Calculated properties

We ran rev-vdW-DF2 on the elementary step Ir(CH₂CHCH₂)₂* + H* → Ir(CH₂CHCH₂)* + CH₃CHCH₂* on Ir(211) and found that its Ir–C distance in the transition state, breaking bond is 2.32 Å, its carbon-hydrogen distance in the activated complex (bond being formed) is 1.45 Å, its rigid-slab imaginary frequency at the first-order saddle point, given as a positive number is 695 cm-1, its q_ads(TS), net Bader charge is -0.04 e and its change in forward activation energy on including zero-point energy is 0.02 eV.